Compound, Space group, System, Method, Remark, Substitution energy [eV]
SnSe5, C2/m, "Al substituting for Sn, 1 in 6", DFT-LDA, doubtful: it includes the strain energy of another functional's geometry, -0.62